Formula	Case	Method	Remark	Transition-state level on the energy profile, with the gas-phase reactant as zero [eV]
HCOOH* → HCOO* + H* on Ru(0001) precovered with 5.9 Cl/nm²	A = 1.02 nm²	r²SCAN+rVV10//rev-vdW-DF2	the same calculation in rev-vdW-DF2 missed its lab check on clean surfaces' barriers; any barrier to entering the layer is left out	-0.59